r²SCAN+U, scaled to measurement gives Ca2Mg2ZrSi3O12 in I41/acd (ion: Mn2+, site: Mg) a Mn²⁺ emission energy (r2SCAN+U) of 1.69 eV.
r²SCAN+U, scaled to measurement gives KMgBO₃ in P2₁3, #198 a Mn²⁺ emission energy (r2SCAN+U) of 1.93 eV.
r²SCAN+U, scaled to measurement gives SrMgB₂O₅ in P2₁/c, #14 a Mn²⁺ emission energy (r2SCAN+U) of 1.95 eV.
r²SCAN+U, scaled to measurement gives ZnTi(BO₃)₂ in R3̄, #148 a Mn²⁺ emission energy (r2SCAN+U) of 1.83 eV.
r²SCAN+U, scaled to measurement predicts that the barium magnesium fluoride Ba₂Mg₃F₁₀ in C2/m, #12 has a Mn²⁺ emission energy (r2SCAN+U) of 1.96 eV.
r²SCAN+U, scaled to measurement gives perovskite strontium stannate in Pnma, #62 (ion: Mn2+, site: Sr) a Mn²⁺ emission energy (r2SCAN+U) of 2.07 eV.
r²SCAN+U, scaled to measurement gives NaCaAlTeO₆ in P2₁, #4 (ion: Mn2+, site: Ca) a Mn²⁺ emission energy (r2SCAN+U) of 2.25 eV.
r²SCAN+U, scaled to measurement predicts that the magnesium cadmium sulfide Mg₂CdS₃ in Fdd2, #43 has a Mn²⁺ emission energy (r2SCAN+U) of 2.31 eV.
r²SCAN+U, scaled to measurement predicts that Cd₃(CO₃)(SeO₃)(OH)₂ in Pnma, #62 has a Mn²⁺ emission energy (r2SCAN+U) of 1.83 eV.
r²SCAN+U, scaled to measurement gives ordered Cd₀.₅Zn₀.₅F₂ in I4₁/a, #88 a Mn²⁺ emission energy (r2SCAN+U) of 2.13 eV.
r²SCAN+U, scaled to measurement predicts that the strontium zinc aluminum fluoride SrZnAlF₇ in C2/c, #15 (ion: Mn2+) has a Mn²⁺ emission energy (r2SCAN+U) of 2.32 eV.
r²SCAN+U, scaled to measurement gives Mg₂Al₂Te₂Se₃ in P3̄m1, #164 a Mn²⁺ emission energy (r2SCAN+U) of 1.82 eV.
r²SCAN+U, scaled to measurement gives MgBeSe2 in I-42d a Mn²⁺ emission energy (r2SCAN+U) of 2.15 eV.
r²SCAN+U, scaled to measurement gives the lead cadmium bromide PbCd₂Br₆ in R3̄m, #166 a Mn²⁺ emission energy (r2SCAN+U) of 1.92 eV.
r²SCAN+U, scaled to measurement predicts that Li4Mg5Zn16Se21Cl4 in I-4m2 (ion: Mn2+) has a Mn²⁺ emission energy (r2SCAN+U) of 2.16 eV.
r²SCAN+U, scaled to measurement gives ordered Sr₀.₅Ca₀.₅F₂ in P4/mmm, #123 a Mn²⁺ emission energy (r2SCAN+U) of 2.37 eV.
r²SCAN+U, scaled to measurement predicts that ZnBeSc(PO₄)F₄ in I4̄m2, #119 has a Mn²⁺ emission energy (r2SCAN+U) of 2.50 eV.
r²SCAN+U, scaled to measurement predicts that the magnesium zirconium oxide MgZr₂O₅ in Cmcm, #63 has a Mn²⁺ emission energy (r2SCAN+U) of 1.88 eV.
r²SCAN+U, scaled to measurement predicts that the magnesium gold tantalum oxide Mg₂Au₃TaO₆ in C2/m, #12 has a Mn²⁺ emission energy (r2SCAN+U) of 1.52 eV.
r²SCAN+U, scaled to measurement gives MgZnSiO₄ in Imma, #74 a Mn²⁺ emission energy (r2SCAN+U) of 1.67 eV.
r²SCAN+U, scaled to measurement gives Ba₂Ca(BO₃)₂ in C2/m, #12 a Mn²⁺ emission energy (r2SCAN+U) of 2.01 eV.
r²SCAN+U, scaled to measurement gives calcium hexafluorosilicate in R3̄, #148 a Mn²⁺ emission energy (r2SCAN+U) of 2.38 eV.
r²SCAN+U, scaled to measurement gives the lead cadmium iodide PbCdI₄ in Pnma, #62 (ion: Mn2+) a Mn²⁺ emission energy (r2SCAN+U) of 2.09 eV.
r²SCAN+U, scaled to measurement gives the silver cadmium bromide AgCdBr₃ in R3̄, #148 a Mn²⁺ emission energy (r2SCAN+U) of 1.95 eV.
r²SCAN+U, scaled to measurement gives CaCdZn2F8 in I-4 a Mn²⁺ emission energy (r2SCAN+U) of 2.16 eV.
r²SCAN+U, scaled to measurement predicts that Zn₂GaO₂(BO₃) in Pbam, #55 (ion: Mn2+) has a Mn²⁺ emission energy (r2SCAN+U) of 1.66 eV.
r²SCAN+U, scaled to measurement predicts that NaMgZnBeScSe₅ in Pm, #6 (ion: Mn2+) has a Mn²⁺ emission energy (r2SCAN+U) of 1.82 eV.
r²SCAN+U, scaled to measurement gives the magnesium cadmium hafnium oxide Mg₅Cd₃Hf₄O₁₆ in C2, #5 a Mn²⁺ emission energy (r2SCAN+U) of 2.56 eV.
r²SCAN+U, scaled to measurement gives tetragonal inverse spinel magnesium orthostannate a Mn²⁺ emission energy (r2SCAN+U) of 2.54 eV.
r²SCAN+U, scaled to measurement predicts that calcium gallate in Fd3̄m, #227 has a Mn²⁺ emission energy (r2SCAN+U) of 2.42 eV.
r²SCAN+U, scaled to measurement predicts that magnesium sulfite in R3̄, #148 has a Mn²⁺ emission energy (r2SCAN+U) of 1.88 eV.
r²SCAN+U, scaled to measurement gives the strontium magnesium tin oxide SrMgSn₂O₆ in R3̄, #148 a Mn²⁺ emission energy (r2SCAN+U) of 2.02 eV.